Sr3GaO in Pm-3m / r2SCAN / D_calc 4.30 g/cm³ / ΔE vs. competing phases 26 meV atom⁻¹ / cohesive energy Ec 3.58 eV atom⁻¹ / DOS(EF) 0.41 per eV per atom
Fe4 O16 Rh3 Ti1 Zn4 in P-1 / r²SCAN+U / D_calc 5.99 g/cm³ / ΔE vs. competing phases 19 meV atom⁻¹